First-principles data

Q: What does HSE06 on r2SCAN geometries give for a Ga atom (bonded to 4 O; 2.70 Å from the defect) at interstitial H (charge -1; as a hydroxyl; nearest metals Zn at 2.5 Å, Zn at 2.5 Å, Ga at 2.7 Å, In at 2.9 Å and Ga at 3.0 Å) in amorphous InGaZnO4 (remark: such values missed their lab check; a learned potential made the glass; it may ionize in a larger cell; metals trap two of the electrons, and in HSE06 such forms are almost never as stable as charge +1)?
A: The nuclear quadrupole coupling constant C_Q of ⁷¹Ga is 10.9 MHz.